At the DFT-PBE level, Cr$_4$V$_3$Si$_2$B$_{10}$ (space group Cmmm, orthorhombic) shows an atomic volume of 8.4 Å³ per atom.